First-principles data

Formula & Space group & Theory & Atomic volume [Å³ per atom] \\
\hline
Y$_{6}$Mg$_{23}$Sn & No. 225 & r²SCAN & 24.7 \\